DFT results

tetragonal InIrS$_3$ (I4$_1$/amd, tetragonal) by DFT-PBEsol → shear modulus 32 GPa, Young's modulus E 84 GPa
rhombohedral Cr$_2$ZrVO$_6$ (R3, rhombohedral) by DFT (r2SCAN) (remark: the magnetic order is undecided) → maximum local magnetic moment 2.43 μB, magnetization 0.00 T, energy gain of the FM state over the most stable alternative spin configuration -49.3 meV per magnetic atom